DFT results

## β-germanium disulphide
HSE06 results
calculated band-gap energy: 3.47 eV
experiment: GeS2 (phase not stated): band gap = 3.4 eV

## AsP3S6 [P-1]
HSE06+D3 results
calculated band-gap energy: 2.93 eV

## Mg4Zn3O7 [P63]
HSE06 results
calculated band-gap energy: 4.00 eV

## BiAs3O6 [Pnma]
r2SCAN+rVV10 results
calculated band-gap energy: 3.54 eV

## Cu2CdGeSeS3 [Cm]
HSE06 results
calculated band-gap energy: 1.46 eV

## Zn2TiO4 [R-3]
HSE06 results
calculated band-gap energy: 5.13 eV
experiment: Zn2TiO4 (cubic inverse spinel, Fd-3m): optical gap = 3.56 eV (direct Tauc plot, phase assigned within multiphase powder, diffuse reflectance Tauc plot)

## Y3ScS6 [P2_1/m]
HSE06 results
calculated band-gap energy: 1.36 eV

## CsSc3Ta2W2O16 [P2/c]
HSE06 results
calculated band-gap energy: 4.95 eV